* AgIrAu10 [P-1, triclinic]: DFT (PBEsol) energy of formation 0.09 eV per atom
* PtI3 [C2/c]: MS0 (remark: doubtful: it includes the strain energy of another functional's geometry) energy of formation -0.29 eV per atom [measured: PtI3 (phase not stated): formation enthalpy = -36.4 kJ/mol (298 K)]
* Cu4ZrS4 [I-42m, tetragonal]: MS0 (remark: doubtful: it includes the strain energy of another functional's geometry) energy of formation -0.58 eV per atom
* Li2Ba2ZrS5 [C2/m]: rVV10 (remark: doubtful: it includes the strain energy of another functional's geometry) energy of formation -1.92 eV per atom
* Mg2LaAu4Zn [R-3m]: hybrid DFT (HSE06) (remark: doubtful: it includes the strain energy of another functional's geometry) energy of formation -0.58 eV per atom
* In3Al2PSb4 [R3m, rhombohedral]: OFR2 (remark: doubtful: it includes the strain energy of another functional's geometry) energy of formation -0.21 eV per atom
* La8Al2Ge [C2/m, monoclinic]: rev-vdW-DF2 (remark: doubtful: it includes the strain energy of another functional's geometry) energy of formation -0.29 eV per atom
* LiAgHgBr4 [I-4, tetragonal]: DFT (r2SCAN) energy of formation -0.95 eV per atom